Computed values

Cu2ZnSn0.125Ge0.875S4 [Pmn21], random alloy
functional: DFT-r2SCAN
mean nearest neighbour distances (Sn–S): 2.41 Å
mean nearest neighbour distances (Ge–S): 2.25 Å